DFT results

| Formula | Case | Method | Remark | Result |
|---|---|---|---|---|
| low-density amorphous InGaZnO₄ (5.24 g/cm³) | O atom (bonded to 2 Ga and 2 Zn; 3.87 Å from the defect) at an O vacancy (charge +2; the missing O was bonded to 1 Ga and 3 Zn; nearest metals Zn at 1.8 Å, Ga at 2.0 Å, Zn at 2.8 Å, Zn at 2.8 Å and In at 3.5 Å) | r2SCAN | not checked against measurements; a learned potential made the glass; includes a lasting rearrangement of the glass; without the cell's charged background, about 0.2 eV higher per unit of positive charge; with the core hole its sign may differ | initial-state O 1s binding-energy shift (relative to its element's mean in the defect-free film) 0.70 eV; initial-state O 1s binding-energy shift (relative to the same atom without the defect) 0.23 eV |
| one N atom replacing one O atom in amorphous In-Zn oxide (In:Zn atomic ratio 2:1) | mean over 4 sites with 4 In around the replaced O | HSE06 | a learned potential made the glass; not checked against measurements, and a related check on crystals missed; the RPA puts such levels lower in energy | transition level below conduction band (+1/-1) 0.02 eV |